DFT results

r2SCAN+rVV10 predicts that Ag2MgI4 (I-4) has a crystal density of 4.93 g/cc, a formation energy with respect to competing phases of 37 meV atom⁻¹ and a cohesive energy of the solid of 2.64 eV/atom.
r2SCAN meta-GGA gives Ta4PtZn2 (P6/mmm) a crystal density of 15.39 g/cc, a formation energy with respect to competing phases of 51 meV atom⁻¹, a cohesive energy of the solid of 6.06 eV/atom and a DOS at the Fermi level of 0.65 per eV per atom.
r2SCAN+D4 predicts that Sc6VTe7I7 (R32) has a calculated band gap of 0.71 eV.
r2SCAN meta-GGA gives a neutral Lu vacancy in vaterite LuBO3 (C2/c) (Lu-rich) a formation energy of 14.12 eV.